Computed values

Within PET-OMat-S (machine-learned potential), Hf3Ru4Al in R-3m is found to have a bulk modulus B0 of 196 GPa.
Within rMS-RPBEl, WMoO5 in Pmma (remark: doubtful: it includes the strain energy of another functional's geometry) is found to have a formation enthalpy of -1.67 eV/atom.
Within DD-r2SCANH, CSe2 in Pbcn is found to have a calculated band gap Eg of 4.23 eV.
Within PET-OMat-S (machine-learned potential), Sn2C9Si5 in R3m is found to have an elastic modulus C44 of 87.08 GPa, a polycrystalline Poisson's ratio ν (Hill average) of 0.305, a longitudinal wave velocity of the polycrystalline aggregate of 7.493 km/s, a transverse acoustic velocity vT in polycrystalline form of 3.971 km/s and a θD from the mean sound velocity of 583.5 K.